DFT (r2SCAN) run on monoclinic YSc4In3N8 [P2/m, #10], neutral V_Sc (site 2 of 2), calculated in a cell of 32 atoms (remark: doubtful: the moment doesn't fit the electron count, so bands are partly filled on this k-mesh) finished: total spin moment ms of the cell = 2.664 μ_B, largest single-site spin moment (m_max) = 0.328 μ_B
hybrid DFT (HSE06) run on cubic Sr2TaRuO6 [Fm-3m, #225], Bi_Ta, substituted fraction x = 1/4 finished: total spin moment ms of the cell = 5.998 μ_B, largest single-site spin moment (m_max) = 1.518 μ_B
TASK run on trigonal MgZn5Te6 [P3m1, #156], Al_Zn (site 2 of 5), substituted fraction x = 1/15 (remark: doubtful: the moment doesn't fit the electron count, so bands are partly filled on this k-mesh) finished: total spin moment ms of the cell = 0.553 μ_B, largest single-site spin moment (m_max) = 0.068 μ_B
DFT-PBEsol run on tetragonal Rb3AuI2 [I4/mmm, #139], neutral V_Rb (next to 4 Au and 2 I), calculated in a cell of 30 atoms finished: total spin moment ms of the cell = 1 μ_B, largest single-site spin moment (m_max) = 0.096 μ_B
DFT (r2SCAN) run on triclinic Na2CaP2O7 [P-1, #2], Si_P (site 2 of 2), substituted fraction x = 1/8 finished: total spin moment ms of the cell = 1 μ_B, largest single-site spin moment (m_max) = 0.347 μ_B
DFT (r2SCAN) run on orthorhombic ordered In0.75Ga0.25P0.75As0.25 [Amm2, #38], Ti_Ga, substituted fraction x = 1/4 finished: total spin moment ms of the cell = 1 μ_B, largest single-site spin moment (m_max) = 0.810 μ_B
DFT-PBEsol run on tetragonal Zr3GeO8 [I-42m, #121], Cu_Ge, substituted fraction x = 1/4 finished: total spin moment ms of the cell = 3 μ_B, largest single-site spin moment (m_max) = 1.012 μ_B
DFT (LDA) run on BaSiP2O8 [C2/m], Br substituting for O (4-fold site), 1 in 24 finished: total spin moment ms of the cell = 1 μ_B, largest single-site spin moment (m_max) = 0.268 μ_B
BEEF-vdW run on rhombohedral Ca3Sb2S4Te2 [R-3m, #166], P_S (next to 3 Ca and 3 Sb), substituted fraction x = 1/16 finished: total spin moment ms of the cell = 0.980 μ_B, largest single-site spin moment (m_max) = 0.147 μ_B
TASK run on Li4SrAs2 [R-3m], S substituting for As, 1 in 14 (remark: doubtful) finished: total spin moment ms of the cell = 0.250 μ_B, largest single-site spin moment (m_max) = 0.005 μ_B
PBEsol+U run on orthorhombic perovskite SrZrO3 [Pnma, #62], Mo_Zr, 25% Mo substitution finished: total spin moment ms of the cell = 2 μ_B, largest single-site spin moment (m_max) = 1.704 μ_B
DFT (LDA) run on rhombohedral Al3BP2As2 [R3m, #160], neutral V_B, calculated in a cell of 32 atoms (remark: doubtful: the moment doesn't fit the electron count, so bands are partly filled on this k-mesh) finished: total spin moment ms of the cell = 0.778 μ_B, largest single-site spin moment (m_max) = 0.202 μ_B